We ran r2SCAN on Mn migration by the interstitial mechanism in NbB2 [P6/mmm] and found that its local magnetic moment on Mn in the most stable configuration is 0 Bohr magnetons, its ground-state relaxation volume is 17.7 Å3 and its shortest Mn–B interatomic distance in the most stable configuration is 1.92 angstrom.
When chlorine-modified α-quartz SiO2(0001), obtained from the bare siloxane-terminated surface by replacing 4.9 O/nm² with 2 Cl apiece (cell area 1.44 nm²) is calculated with r2SCAN+rVV10 (remark: a rebuilt layer, which a real surface needn't reach), the nbb,broken per simulation cell is 15.
When atomic silicon on η2-CuAl(001) with Al/Cu termination, b < c < a axis convention (A = 1.23 nm²) is calculated with r2SCAN+rVV10//rev-vdW-DF2 (remark: not checked against measurements; at best metastable in rev-vdW-DF2), the average formation energy per adsorbate with respect to SiH4 and H2 gases, 16.2 adsorbates/nm² is 0.10 eV and the average formation energy per adsorbate with respect to SiH4 and H2 gases, 17.0 adsorbates/nm² is 0.12 eV.
We ran PBEsol on tantalum at the coincidence-lattice interface of copper (111) with the oxygen-terminated (0001) face of α-quartz SiO2 (one solute atom per 0.66 nm², with SiO2 strained 2.8% and 2.8% to fit a 4:1 surface-cell match at 0° rotation) (remark: the same calculation in r2SCAN missed its lab check; an idealized interface, with no sites tried inside the SiO2; may depend strongly on the coverage; the conductor would break within itself first; the bare oxygen-rich face may have a lower form) and found that its Rice-Wang strengthening energy per solute atom (positive = strengthening, negative = embrittling), solute remaining on the Cu surface is 1.98 eV.
We ran LAK on r2SCAN geometries on a Zn atom (bonded to 4 O; 3.51 Å from the defect) at an O vacancy (charge +2; the missing O was bonded to 4 Zn; nearest metals Zn at 1.9 Å, Zn at 2.2 Å, Zn at 2.5 Å, Zn at 2.5 Å and Zn at 3.3 Å) in amorphous indium-zinc oxide (1:5 In:Zn) (remark: such values missed their lab check; a learned potential made the glass) and found that its nuclear quadrupole coupling constant C_Q of ⁶⁷Zn is 16.9 MHz.
When the Pb_In defect in bixbyite In2O3 (In site with C2 symmetry, charge state +1, free-carrier scattering neglected) is calculated with HSE06 (partly with r2SCAN force constants) + T-matrix and Boltzmann transport (remark: the same calculation in r2SCAN missed its lab check on dopants that give free carriers; the defect's scattering is probably a little low), the defect density required to reduce the lattice thermal conductivity by 10% at 300 K is 1.5e+20 per cm³.
We ran HSE06 on the Be_C defect in C [Fd-3m, #227] (charge +1, spin 3/2, about Td symmetry, nucleus: C with 4 C at 1.53 to 1.54 Å, 5.05 Å from the atom with the most spin, mean of 12 alike) and found that its ¹³C hyperfine tensor eigenvalue with the smallest absolute value is 0.05 MHz, its intermediate-magnitude principal value of the ¹³C hyperfine tensor is -0.07 MHz, its principal ¹³C hyperfine coupling constant of largest magnitude is 1.64 MHz and its core spin-polarisation contribution to the ¹³C Fermi contact term is -0.48 MHz.
We ran PBEsol on r2SCAN geometries on an extra Ir atom in amorphous In2O3 (charge -1, mean over cells) (remark: not checked against measurements; a learned potential made the glass; a lower path may be missing) and found that its ΔE‡ for 10 Å migration from the lowest-energy site is 3.20 eV.
We ran HSE06 on the (Zr_La–O_i) defect complex in hexagonal La2O3 [P-3m1, #164] (charge +2, spin 1/2, about C1 symmetry, nucleus: Zr with 6 O at 2.05 to 2.33 Å, part of the defect, 2.33 Å from the atom with the most spin) and found that its e²qQ/h (⁹¹Zr) is -55.8 MHz, its electric field gradient asymmetry parameter is 0.35, its ∫(ρ↑ − ρ↓) dV over the atom's Voronoi cell is -0.010 electrons, its s-projected spin magnetization within the atom's PAW sphere is -0.002 electrons and its d-projected spin magnetization within the atom's PAW sphere is -0.006 electrons.
When the band of the scissor of CH2 bonded to C and Ru (one mode per cell) at the reacting site after the step Ru(dmbd)(CO)3 → Ru(dmbd)(CO)2* + CO (dmbd = 2,3-dimethylbutadiene) on surface-hydroxylated α-Al2O3(0001) with bridge-bonded OH at an areal density of 15.3 nm⁻² (simulation cell of 1.4 nm²) is calculated with rev-vdW-DF2 (remark: such values missed their lab check in r2SCAN+rVV10; the product may have lower forms), the harmonic vibrational wavenumber ν̃ is 1452 cm⁻¹.
We ran r2SCAN on Ir-site Al at the coincidence interface of IrAl(110) on O-terminated α-quartz SiO2(0001) (most open Ir site, antisite substitution, antisite density 1 per 1.27 nm², matching ratio 10:6 surface cells, θ = 0°, SiO2 strain of 1.4% and -0.6%) (remark: not checked against measurements; an idealized interface, with no sites tried inside the SiO2; the partner has distorted; the host has moments that may be an artifact) and found that its energy of the segregated solute minus that of the solute on a substitutional site in bulk IrAl is -5.19 eV.
We ran HSE06 on an N vacancy with added 2 H near the interface of Si2N2O on Si(001) (0.2 Å into the Si from interface 1) (remark: one site in one model; a metastable level; the passivant doesn't stay bonded at the defect; the defect moves or rebonds away from this site; this method missed its lab check) and found that its Fermi energy relative to the Si VBM at which charge states +3 and +2 are equally stable is 0.05 eV.
When an In atom (bonded to 5 O; to 6 O without the defect; 2.41 Å from the defect) at an O vacancy holding one H (charge +1; as H on metal; the missing O was bonded to 3 In and 1 Zn; nearest metals In at 2.0 Å, Zn at 2.0 Å, In at 2.3 Å, In at 2.4 Å and Ga at 3.2 Å) in amorphous indium gallium zinc oxide with an atomic ratio of In:Ga:Zn = 2:1:1 is calculated with HSE06 on r2SCAN geometries (remark: such values missed their lab check, which had only other elements; a learned potential made the glass), the ¹¹⁵In quadrupolar coupling constant C_Q is -104 MHz.
When the (B_Mg–Na_Mg) defect complex in MgO (charge +1, spin 1/2, about C1 symmetry, nucleus: O with 5 Mg at 2.02 to 2.06 Å, 3.14 Å from the atom with the most spin) is calculated with HSE06, the isotropic ¹⁷O hyperfine constant A_iso is -2.61 MHz, the A_dip(¹⁷O) (A∥ = A_iso + 2A_dip) is -3.74 MHz, the ¹⁷O NQCC is 0.80 MHz, the electric field gradient asymmetry parameter is 0.75, the ∫(ρ↑ − ρ↓) dV over the atom's Voronoi cell is 0.021 electrons and the s-projected spin magnetization within the atom's PAW sphere is 0.001 electrons.
We ran HISS on a vacant O site near the interface of orthorhombic-phase HfO2(100) on amorphous SiO2 (in o-HfO2, 0.3 Å away from interface 1) (remark: one site in one model; a metastable level in HSE06; includes a wider rearrangement of the stack; the same calculation in HSE06 missed its lab check) and found that its E(+2/+1) − Ev, orthorhombic HfO2 is 5.34 eV and its E(+1/0) − Ev, orthorhombic HfO2 is 3.57 eV.
We ran ωB97X-D3(BJ) on gaseous VCl3(OSiMe3)⁺ (singlet, cation of: trichloro(trimethylsiloxo)vanadium) and found that its Hirshfeld charge q(V) is 0.52 e, its Hirshfeld (stockholder) charge of each Cl atom is 0.06 e and its Hirshfeld group charge on the trimethylsiloxy ligand is 0.32 e.
We ran PBEsol on r2SCAN+rVV10 geometries on a shorted capacitor of wurtzite Zn0.67Mg0.33O (0001) between N-ended MoN(0001) electrodes (8 cation planes thick, ordered alloy with zigzag chains of the rarer cation, NiAs-type MoN strained to fit the film, abrupt single-domain model) (remark: not checked against measurements; an electrode reconstructed; carriers spilled into the film in r2SCAN+rVV10, so barriers and fields reflect a pinned band edge, not the interface) and found that its electric field across the film thickness (negative when opposing the polarisation) is -2.9 MV/cm.
We ran r2SCAN ΔSCF on the (Hf_Al–Va_O) defect complex in rhombohedral LaAlO3 (charge +1, atom: Hf with 5 O at 2.01 to 2.03 Å, part of the defect) (remark: such values missed their lab check, which had only other elements; the frozen core may make Hf's shifts 10 to 20% too large) and found that its Hf 4f binding energy minus that of hafnium substituting for aluminum in charge state +1 is -0.11 eV, its initial-state component of the Hf 4f XPS chemical shift, referenced to hafnium substituting for aluminum in the +1 charge state is 0.15 eV and its final-state screening term in ΔEB(Hf 4f) relative to Hf_Al(q = +1) is -0.26 eV.
We ran ωB97X-D3(BJ) on the product complex (PC) of the gas-phase ligand-exchange reaction TaBr5 + Al(N(CH3)2)3 ⟶ Ta(N(CH3)2)Br4 + Al(N(CH3)2)2Br (multiplicity: singlet) and found that its ΔS(298 K, 1 bar) relative to separated reactants is -226.9 J/(mol K), its internuclear distance R(Ta–N) of the additional bond between the two reactant fragments is 2.23 angstrom, its Ta-N MBO (additional reactant–reactant bond) is 0.67 and its sum of Hirshfeld charges on the atoms of the first reactant is -0.07 e.
We ran PBEsol ΔSCF on r2SCAN+rVV10 geometries on a C atom (in C8H13Pt; bonded to H and 2 C, and to 3 Ta of the surface) of reacted Pt(MeCp)Me3 (split into C8H13Pt (on Ta) and CH3 (on Ta)) on Ta(110) (clean surface) (surface concentration Γ = 0.81 nm⁻²) (remark: not checked against measurements; other products may be lower) and found that its core-level C 1s binding-energy shift (relative to C bonded to H, 2 C and Pt in gaseous Pt(MeCp)Me3, a mean over 2 such atoms, after adding the adsorbate-free surface's work function) is -1.09 eV.
When the P_O defect in ZnO (q = -1) is calculated with HSE06 (partly with r2SCAN force constants) + T-matrix (remark: not checked against measurements; the defect's scattering is probably a little low; a charged defect's resonance can depend on the cell's size; the change in the bonds probably reaches beyond the atoms calculated), the minimum resonant phonon-scattering frequency, sharp or broad, from the phase shifts δ(ω) is 2.6 THz.
We ran r2SCAN on an O atom (bonded to 4 In; 3.76 Å from the defect) at an O vacancy holding two H (charge +2; as one H on metal and a hydroxyl; the missing O was bonded to 1 In and 3 Zn; nearest metals Zn at 1.7 Å, In at 1.9 Å, Zn at 2.2 Å, Zn at 2.7 Å and In at 3.3 Å) in amorphous indium-zinc oxide (1:2 In:Zn) (remark: not checked against measurements; a learned potential made the glass; without the cell's charged background, about 0.2 eV higher per unit of positive charge; with the core hole its sign may differ) and found that its O 1s BE shift (initial state only) vs. mean O BE of the defect-free film is 0.07 eV and its defect-induced initial-state shift in the O 1s binding energy of the same atom is 0.12 eV.
When a freestanding (0001) thin film (t = 0.65 nm) of Os [P63/mmc, #194] (3 layers of atoms, upper face decorated with ordered nitrogen adatoms (7.7 nm⁻²), J ∥ [11-20], T = 300 K) is calculated with PBEsol + non-self-consistent spin-orbit coupling on rescaled r2SCAN geometries (remark: not checked against measurements), the ballistic Landauer conductance per unit width at μ − EF = -0.2 eV is 8.18 G₀/nm, the ballistic Landauer conductance per unit width at μ − EF = -0.1 eV is 8.61 G₀/nm, the ballistic Landauer conductance per unit width at μ − EF = +0.1 eV is 8.81 G₀/nm and the ballistic Landauer conductance per unit width at μ − EF = +0.2 eV is 8.66 G₀/nm.
We ran r2SCAN+rVV10//rev-vdW-DF2 on O2* → 2 O* on CH2CHCH2-precovered Ir(211) (1.8 CH2CHCH2/nm²) (A = 1.09 nm²) (remark: the same calculation in rev-vdW-DF2 missed its lab check on clean surfaces' barriers; no saddle was found on the path; the clean surface's value is doubtful) and found that its shift in the gas-referenced energy maximum of the proposed path relative to the clean surface is -0.05 eV.